Simulation summary

## ZrCu2Zn (Fm-3m)
r²SCAN results
r²SCAN adhesion energy per unit area on ruthenium (0001): 3.81 J/m2

## orthorhombic Nb₅Al (Cmmm)
r²SCAN results
r²SCAN adhesion energy per unit area on ruthenium (0001): 4.42 J/m2
wetting ratio Wad/2γ with Ru(0001) (r²SCAN): 0.786